Computed values

Cs2Lu4MgTe8 [Pmma]; r2SCAN+rVV10; shear modulus 22 GPa; Young's modulus 55 GPa
F6NiPd [R-3]; r2SCAN+U; shear modulus 35 GPa; Young's modulus 85 GPa
CsHf4N12RbSc6 [P2/m]; PBEsol; shear modulus 106 GPa; Young's modulus 262 GPa
Ni11OsP4 [P1]; r2SCAN; shear modulus 49 GPa; Young's modulus 138 GPa
Ti6ON [P-31c]; r2SCAN; shear modulus 102 GPa; Young's modulus 255 GPa
Li2MnHfO4 [P4122]; r2SCAN+U; shear modulus 60 GPa; Young's modulus 153 GPa
Sm2O2(CO3) (samarium dioxycarbonate) [Pbcn]; r2SCAN; shear modulus 47 GPa; Young's modulus 122 GPa
MgV2O6 (magnesium metavanadate) [C2/m]; r2SCAN; shear modulus 24 GPa; Young's modulus 61 GPa
Ba2GaO6Ta [P-3m1]; r2SCAN; shear modulus 79 GPa; Young's modulus 202 GPa
C5N4Np4Zr5 [I4/mmm]; r2SCAN; shear modulus 124 GPa; Young's modulus 308 GPa
Li8MgNi [P4mm]; r2SCAN; shear modulus 10 GPa; Young's modulus 25 GPa
HfIr4Sc2Ti [Immm]; r2SCAN; shear modulus 88 GPa; Young's modulus 230 GPa